Simulation summary

Compound; Space group; System; Functional; Remark; Work function [eV]
NiCu5(10-10) surface; P-3m1; 4.3 Å thin film; hybrid DFT (HSE06); doubtful; 4.36
CoNi2Al4; C2/m; (100) surface, 8.7 Å film; DFT (PBEsol); -; 4.29
Ni8InSn2(001) surface; Immm; 5.5 Å thin film; hybrid DFT (HSE06); -; 4.69
Ca2MgAu(110) surface; P4/mmm; 10.2 Å thin film; sX-LDA; -; 2.97
TiAgIn(001) surface; C2/m; 9.6 Å thin film; BEEF-vdW; doubtful: a label or description may not fit the structure that was computed; 4.47
PdAu2Sn6; -; (100)-cut slab, ≈10-Å-thick layer with the outermost Sn substituted by In, indices in the ordered crystal's lattice basis; DFT (PBEsol); -; 4.27
Ag4Cu(001) surface; Cmcm; 4.0 Å thin film; DFT (LDA); -; 4.63
Mg2La3In(110) surface; P4/mmm; 11.0 Å thin film; hybrid DFT (HSE06); -; 3.19
Mg4Rh2Ag3(10-10) surface; P-3m1; 7.7 Å thin film; mBEEF; -; 3.96
TaWS3Se; -; neutral missing tungsten atom (V_W) in a sheet, supercell of 36 atoms; DFT (PBEsol); doubtful; 5.53
Fe4Pt2Pd3(100) surface; C2/m; 12.0 Å thin film; hybrid DFT (HSE06); -; 4.29
Sc3GaO(10-10) surface; P63/mmc; 21.0 Å thin film; r²SCAN+rVV10; -; 4.04